DFT results

gas-phase EI fragmentation PtBr(CO)2 + e⁻ → [Pt(CO)2]⁺ + Br + 2e⁻ | ωB97M-V//ωB97X-D3(BJ) (remark: not checked against measurements) | 0 K thermochemical threshold energy: 10.32 eV
unimolecular decomposition of the free WI2 cation to I + WI⁺ | ωB97M-V//ωB97X-D3(BJ) (remark: not checked against measurements; includes a large, rough spin-orbit shift) | ΔE_diss(0 K): 2.92 eV
gaseous InClI2⁻, doublet, anion of: chlorodiiodoindium | ωB97X-D3(BJ) | r(In-Cl): 2.429 angstrom | central atom–ligand distance d(In–I): 2.746 angstrom | θ(Cl–In–I): 107 degrees | θ(I–In–I): 109 degrees
the gas-phase ion-pair formation e⁻ + GaMe(NiPr2) → Ga(NiPr2)⁺ + CH3⁻ + e⁻ | ωB97M-V//ωB97X-D3(BJ) (remark: not checked against measurements) | 0 K thermochemical threshold energy: 8.05 eV